Q: What does r2SCAN on r2SCAN+rVV10 geometries give for an F atom (bonded to Hf; accepting an H bond from O; one of 2 alike) of intact adsorbed HfF4 on amorphous Si2N2O with 1.7 NH2, 3.4 OH and 3.4 NH per nm² (coverage 0.85 per nm²) (remark: one small patch, and a learned potential made the glass; the surface is metastable, as it has a lower form)?
A: The ground-state Bader charge of F is -0.75 e, the Bader charge of F with the core hole (hole charge included) is 0.02 e and the Bader electron gain ΔN of the adsorbate in response to core ionization (overestimates the transferred charge) is 0.11.

Task: estimate the r2SCAN on r2SCAN+rVV10 geometries result for an F atom (bonded to Si of the surface; one of 3 alike) of reacted ClF3 (split into Cl (on Si) and 3 × F (on Si)) on fluorine-passivated Si(100)-2×1 surface with a single F on every dimer atom (adsorbed at an areal density of 0.85/nm²) (remark: other products may be lower).
Answer: ground-state Bader charge of F -0.85 e, Bader charge of F with the core hole (hole charge included) -0.05 e, Bader electron gain ΔN of the adsorbate in response to core ionization (overestimates the transferred charge) 0.13 and peak-to-peak variation of the initial-state fluorine 1s shift among like atoms 0.38 eV

Q: What does r2SCAN on r2SCAN+rVV10 geometries give for an F atom (bonded to C; F-C 1.32 Å; one of 3 alike) of intact adsorbed hexafluoroacetylacetone (enol) on bare (010)-oriented β-Ga$_2$O$_3$ surface (adsorbed at an areal density of 0.73/nm²) (remark: the surface is metastable, as it has a lower form; at best metastable, as a reacted form is lower; a bond of the surface opens)?
A: The ground-state Bader charge of F is -0.66 e, the Bader charge of F with the core hole (hole charge included) is 0.07 e, the Bader electron gain ΔN of the adsorbate in response to core ionization (overestimates the transferred charge) is 0.14 and the peak-to-peak variation of the initial-state fluorine 1s shift among like atoms is 0.30 eV.

Q: What does r2SCAN on r2SCAN+rVV10 geometries give for an F atom (in F5W; bonded to W) of the adsorbed product of the step O-H* + WF6 → O-WF5* + HF on 4H-SiC(0001), with one OH on each top Si atom (coverage 1.02 per nm²) (remark: an idealized termination; the product may have lower forms; less sure, as electrons probably drifted into a level that the hole pulls down)?
A: The Bader charge of F with the core hole (hole charge included) is 0.06 e and the Bader electron gain ΔN of the adsorbate in response to core ionization (overestimates the transferred charge) is 0.39.

Q: What does r2SCAN give for an added F atom (bonded to 3 Ti at 2.04 to 2.47 Å and 1 Hf at 2.69 Å; 0.6 Å outside the electrode's outer plane) at interstitial F (0.6 Å outside the electrode's outer plane) in a stack of m-HfO$_2$(010) with TiN(001) top and bottom electrodes and 7.5 additional O atoms per nm² (remark: one small model of the interface; includes a wider rearrangement of the stack; atoms move off their sites)?
A: The ground-state Bader charge of F is -0.80 e.

Q: What does r2SCAN on r2SCAN+rVV10 geometries give for a surface F atom (bonded to Hf, and to Al of the adsorbate; 0.5 Å below the adsorbate-free surface's top heavy atom) beside intact adsorbed AlMe2(OiPr) on monoclinic HfO$_2$ ($\bar{1}$11) surface after fluorination (18.3 × 10¹⁴ F atoms/cm²) (adsorbed at an areal density of 0.76/nm²) (remark: the surface is metastable, as it has a lower form; a bond of the surface opens)?
A: The ground-state Bader charge of F is -0.84 e and the Bader charge of F with the core hole (hole charge included) is -0.06 e.

Q: What does r2SCAN on r2SCAN+rVV10 geometries give for a surface F atom (bonded to H and Al; donating an H bond to Br; level with the adsorbate-free surface's top heavy atom) beside reacted HBr (split into Br (on Al) and H (on F)) on AlN(0001) with a 3:4 ratio of adsorbed F to top-layer Al (adsorbed at an areal density of 1.00/nm²) (remark: the slab has an unscreened polarization field; other products may be lower)?
A: The ground-state Bader charge of F is -0.81 e and the Bader charge of F with the core hole (hole charge included) is -0.04 e.

Task: estimate the r2SCAN on r2SCAN+rVV10 geometries result for an F atom (bonded to Si of the surface; F-surface Si 1.65 Å) of reacted SF6 (split into F4S (with no bond to the surface) and 2 × F (on Si)) on Si0.5Ge0.5(100), with OH on each dimer's Si and H on its Ge, on alternate sides of the row (coverage 0.82 per nm²) (remark: one random arrangement of the alloy; other products may be lower).
Answer: ground-state Bader charge of F -0.90 e, Bader charge of F with the core hole (hole charge included) -0.12 e and Bader electron gain ΔN of the adsorbate in response to core ionization (overestimates the transferred charge) 0.18